First-principles data

r2SCAN+U gives Cr2SiO4 (Fddd) a conduction-band density-of-states effective mass of 2.0 m0, an effective DOS Nc (T = 300 K) of 6.8e+19 per cm³, a separation between the lowest conduction band and the next one of the same spin of 0.06 eV, an effective mass of a hole (m*h) of 5.3 m0, a mdh* of 12 m0 and a hole effective density of states (Nv) at 300 K of 1e+21 per cm³.
r2SCAN+rVV10 predicts that NH4GaF4 (I4/mcm) has a conduction-band density-of-states effective mass of 0.52 m0, an effective DOS Nc (T = 300 K) of 9.3e+18 per cm³, an energy separation between the two lowest conduction bands of 3.00 eV, an effective mass of a hole (m*h) of 6.5 m0, a mdh* of 8.4 m0 and a hole effective density of states (Nv) at 300 K of 6.1e+20 per cm³.
r2SCAN+rVV10 predicts that Au2SiTe3 (Cc) has a conduction-band density-of-states effective mass of 1.7 m0, an effective DOS Nc (T = 300 K) of 5.5e+19 per cm³, an energy separation between the two lowest conduction bands of 0.01 eV, an effective mass of a hole (m*h) of 0.95 m0, a mdh* of 3.5 m0 and a hole effective density of states (Nv) at 300 K of 1.6e+20 per cm³.
r²SCAN predicts that PrTaO4 (P2_1/c) has a conduction-band density-of-states effective mass of 3.1 m0, an effective DOS Nc (T = 300 K) of 1.4e+20 per cm³, an energy separation between the two lowest conduction bands of 0.00 eV, an effective mass of a hole (m*h) of 4.2 m0, a mdh* of 6.4 m0 and a hole effective density of states (Nv) at 300 K of 4.1e+20 per cm³.
r²SCAN gives SrCaZnP2 (Cmc2_1) a conduction-band density-of-states effective mass of 0.49 m0, an effective DOS Nc (T = 300 K) of 8.7e+18 per cm³, an energy separation between the two lowest conduction bands of 1.13 eV, an effective mass of a hole (m*h) of 0.58 m0, a mdh* of 0.64 m0 and a hole effective density of states (Nv) at 300 K of 1.3e+19 per cm³.
r²SCAN predicts that Ba2ScO3Cl (P4/nmm) has a conduction-band density-of-states effective mass of 0.67 m0, an effective DOS Nc (T = 300 K) of 1.4e+19 per cm³, an energy separation between the two lowest conduction bands of 0.37 eV, an effective mass of a hole (m*h) of 2.4 m0, a mdh* of 4.3 m0 and a hole effective density of states (Nv) at 300 K of 2.2e+20 per cm³.
r²SCAN gives Ba2ZnH6 (Fm-3m) a conduction-band density-of-states effective mass of 0.39 m0, an effective DOS Nc (T = 300 K) of 6.2e+18 per cm³, an energy separation between the two lowest conduction bands of 3.14 eV, an effective mass of a hole (m*h) of 0.50 m0, a mdh* of 0.99 m0 and a hole effective density of states (Nv) at 300 K of 2.5e+19 per cm³.
r2SCAN+rVV10 gives Na2MgGeBr6 (R3) a conduction-band density-of-states effective mass of 1.9 m0, an effective DOS Nc (T = 300 K) of 6.7e+19 per cm³, an energy separation between the two lowest conduction bands of 0.59 eV, an effective mass of a hole (m*h) of 5.3 m0, a mdh* of 11 m0 and a hole effective density of states (Nv) at 300 K of 9.7e+20 per cm³.
r²SCAN predicts that Gd5Lu3O12 (I212121) has a conduction-band density-of-states effective mass of 0.41 m0, an effective DOS Nc (T = 300 K) of 6.7e+18 per cm³, a separation between the lowest conduction band and the next one of the same spin of 0.70 eV, a separation between the spin-up and spin-down conduction band minima of 0.03 eV, an effective mass of a hole (m*h) of 5.5 m0 and a mdh* of 4.7 m0.
r2SCAN+rVV10 gives Rb2NaScI6 (Fm-3m) a conduction-band density-of-states effective mass of 9.0 m0, an effective DOS Nc (T = 300 K) of 6.8e+20 per cm³, an energy separation between the two lowest conduction bands of 0.00 eV, an effective mass of a hole (m*h) of 1.2 m0, a mdh* of 4.9 m0 and a hole effective density of states (Nv) at 300 K of 2.8e+20 per cm³.
r²SCAN predicts that RbKAgF6 (Cm) has a conduction-band density-of-states effective mass of 7.4 m0, an effective DOS Nc (T = 300 K) of 5.1e+20 per cm³, a separation between the lowest conduction band and the next one of the same spin of 0.31 eV, an effective mass of a hole (m*h) of 35 m0, a mdh* of 18 m0 and a hole effective density of states (Nv) at 300 K of 2e+21 per cm³.
r2SCAN+rVV10 predicts that MgIn2Se4 (I-42m) has a conduction-band density-of-states effective mass of 0.17 m0, an effective DOS Nc (T = 300 K) of 1.7e+18 per cm³, an energy separation between the two lowest conduction bands of 1.62 eV, an effective mass of a hole (m*h) of 0.79 m0, a mdh* of 2.2 m0 and a hole effective density of states (Nv) at 300 K of 8.3e+19 per cm³.
r²SCAN predicts that MgGeN2 (Cm) has a conduction-band density-of-states effective mass of 0.24 m0, an effective DOS Nc (T = 300 K) of 3e+18 per cm³, an energy separation between the two lowest conduction bands of 1.54 eV, an effective mass of a hole (m*h) of 1.4 m0, a mdh* of 6.4 m0 and a hole effective density of states (Nv) at 300 K of 4.1e+20 per cm³.
r²SCAN gives Na3TcF8 (Pm-3m) a conduction-band density-of-states effective mass of 46 m0, an effective DOS Nc (T = 300 K) of 7.9e+21 per cm³, a separation between the lowest conduction band and the next one of the same spin of 0.00 eV, a mdh* of 42 m0, a hole effective density of states (Nv) at 300 K of 6.9e+21 per cm³ and a splitting between the top valence band and the next same-spin band of 0.00 eV.
r2SCAN+rVV10 gives C6H15Cl2N (P-1) a conduction-band density-of-states effective mass of 7.7 m0, an effective DOS Nc (T = 300 K) of 5.3e+20 per cm³, an energy separation between the two lowest conduction bands of 0.97 eV, an effective mass of a hole (m*h) of 2.9 m0, a mdh* of 6.7 m0 and a hole effective density of states (Nv) at 300 K of 4.3e+20 per cm³.
r2SCAN+rVV10 gives Na2LiTlCl4 (Cmcm) a conduction-band density-of-states effective mass of 2.5 m0, an effective DOS Nc (T = 300 K) of 9.7e+19 per cm³, an energy separation between the two lowest conduction bands of 0.04 eV, an effective mass of a hole (m*h) of 3.9 m0, a mdh* of 6.6 m0 and a hole effective density of states (Nv) at 300 K of 4.2e+20 per cm³.
r²SCAN predicts that Bi2O3 (P4_2/nmc) has a conduction-band density-of-states effective mass of 0.32 m0, an effective DOS Nc (T = 300 K) of 4.6e+18 per cm³, an energy separation between the two lowest conduction bands of 0.38 eV, an effective mass of a hole (m*h) of 2.2 m0, a mdh* of 5.1 m0 and a hole effective density of states (Nv) at 300 K of 2.9e+20 per cm³.
r2SCAN+rVV10 predicts that K3AgPu2S6 (C2/m) has a conduction-band density-of-states effective mass of 9.8 m0, an effective DOS Nc (T = 300 K) of 7.7e+20 per cm³, a separation between the lowest conduction band and the next one of the same spin of 0.00 eV, a separation between the spin-up and spin-down conduction band minima of 1.31 eV, an effective mass of a hole (m*h) of 3.0 m0 and a mdh* of 5.3 m0.
r2SCAN+rVV10 gives Li3ScBr6 (C2) a conduction-band density-of-states effective mass of 7.5 m0, an effective DOS Nc (T = 300 K) of 5.2e+20 per cm³, an energy separation between the two lowest conduction bands of 0.01 eV, an effective mass of a hole (m*h) of 1.9 m0, a mdh* of 5.4 m0 and a hole effective density of states (Nv) at 300 K of 3.2e+20 per cm³.
r2SCAN+U gives SrNiF5 (P2_1/c) a conduction-band density-of-states effective mass of 41 m0, an effective DOS Nc (T = 300 K) of 6.5e+21 per cm³, a separation between the lowest conduction band and the next one of the same spin of 0.00 eV, an effective mass of a hole (m*h) of 2.7 m0, a mdh* of 10 m0 and a hole effective density of states (Nv) at 300 K of 8.5e+20 per cm³.
r2SCAN+rVV10 gives C12H10Dy2O16 (P-1) a conduction-band density-of-states effective mass of 6.2 m0, an effective DOS Nc (T = 300 K) of 3.9e+20 per cm³, an energy separation between the two lowest conduction bands of 0.15 eV, an effective mass of a hole (m*h) of 4.7 m0, a mdh* of 6.9 m0 and a hole effective density of states (Nv) at 300 K of 4.5e+20 per cm³.
r2SCAN+rVV10 gives Rb2KScBr6 (C2/m) a conduction-band density-of-states effective mass of 9.7 m0, an effective DOS Nc (T = 300 K) of 7.6e+20 per cm³, an energy separation between the two lowest conduction bands of 0.00 eV, an effective mass of a hole (m*h) of 2.8 m0, a mdh* of 6.0 m0 and a hole effective density of states (Nv) at 300 K of 3.7e+20 per cm³.
r2SCAN+rVV10 predicts that CrO3 (C2/c) has a conduction-band density-of-states effective mass of 19 m0, an effective DOS Nc (T = 300 K) of 2e+21 per cm³, an energy separation between the two lowest conduction bands of 0.00 eV, an effective mass of a hole (m*h) of 4.9 m0, a mdh* of 8.9 m0 and a hole effective density of states (Nv) at 300 K of 6.7e+20 per cm³.
r²SCAN gives sillenite-type Bi12GeO20 a conduction-band density-of-states effective mass of 2.0 m0, an effective DOS Nc (T = 300 K) of 7.1e+19 per cm³, an energy separation between the two lowest conduction bands of 0.00 eV, an effective mass of a hole (m*h) of 1.5 m0, a mdh* of 2.7 m0 and a hole effective density of states (Nv) at 300 K of 1.1e+20 per cm³.
r²SCAN gives α-KNO3 a conduction-band density-of-states effective mass of 2.2 m0, an effective DOS Nc (T = 300 K) of 8.1e+19 per cm³, an energy separation between the two lowest conduction bands of 0.12 eV, an effective mass of a hole (m*h) of 6.7 m0, a mdh* of 11 m0 and a hole effective density of states (Nv) at 300 K of 9e+20 per cm³.
r²SCAN gives KCmS4 (P4/nbm) a conduction-band density-of-states effective mass of 3.4 m0, an effective DOS Nc (T = 300 K) of 1.6e+20 per cm³, a separation between the lowest conduction band and the next one of the same spin of 0.18 eV, an effective mass of a hole (m*h) of 0.66 m0, a mdh* of 1.4 m0 and a hole effective density of states (Nv) at 300 K of 4.1e+19 per cm³.
r²SCAN gives K2FeNp3O12 (C2/m) a conduction-band density-of-states effective mass of 26 m0, an effective DOS Nc (T = 300 K) of 3.4e+21 per cm³, a separation between the lowest conduction band and the next one of the same spin of 0.48 eV, a separation between the spin-up and spin-down conduction band minima of 0.05 eV, a mdh* of 20 m0 and a hole effective density of states (Nv) at 300 K of 2.2e+21 per cm³.
r²SCAN predicts that TbCu(SO4)(OH)3 (Pnma) has a conduction-band density-of-states effective mass of 12 m0, an effective DOS Nc (T = 300 K) of 1.1e+21 per cm³, a separation between the lowest conduction band and the next one of the same spin of 0.00 eV, a separation between the spin-up and spin-down conduction band minima of 2.64 eV, an effective mass of a hole (m*h) of 3.4 m0 and a mdh* of 3.5 m0.
r²SCAN gives Eu3ZnNb2O9 (P-3m1) a conduction-band density-of-states effective mass of 0.44 m0, an effective DOS Nc (T = 300 K) of 7.4e+18 per cm³, a separation between the lowest conduction band and the next one of the same spin of 0.11 eV, a separation between the spin-up and spin-down conduction band minima of 0.17 eV, a mdh* of 31 m0 and a hole effective density of states (Nv) at 300 K of 4.3e+21 per cm³.
r2SCAN+U gives Co3PaO6 (P-1) a conduction-band density-of-states effective mass of 2.3 m0, an effective DOS Nc (T = 300 K) of 8.8e+19 per cm³, a separation between the lowest conduction band and the next one of the same spin of 1.10 eV, a separation between the spin-up and spin-down conduction band minima of 0.33 eV, an effective mass of a hole (m*h) of 1.6 m0 and a mdh* of 1.3 m0.
r2SCAN+U predicts that gamma-LiV2O5 has a conduction-band density-of-states effective mass of 13 m0, an effective DOS Nc (T = 300 K) of 1.2e+21 per cm³, a separation between the lowest conduction band and the next one of the same spin of 0.00 eV, an effective mass of a hole (m*h) of 47 m0, a mdh* of 27 m0 and a hole effective density of states (Nv) at 300 K of 3.5e+21 per cm³.
r²SCAN predicts that Rb2SrCdF6 (Fm-3m) has a conduction-band density-of-states effective mass of 0.52 m0, an effective DOS Nc (T = 300 K) of 9.5e+18 per cm³, an energy separation between the two lowest conduction bands of 3.20 eV, an effective mass of a hole (m*h) of 1.8 m0, a mdh* of 14 m0 and a hole effective density of states (Nv) at 300 K of 1.3e+21 per cm³.